We ran r²SCAN+rVV10 shifted to the HSE06 gap on tetragonal CuInAt4 in No. 82 and found that its calculated absorption onset relative to the band gap is 0.05 eV, its absorption threshold for vertical transitions at α = 10 μm⁻¹ is 2.32 eV, its linear absorption coefficient (direct transitions, 589 nm) is 5.7 per μm and its η_max of an ideal 0.5 μm thick solar cell (direct transitions only) is 28.5 %.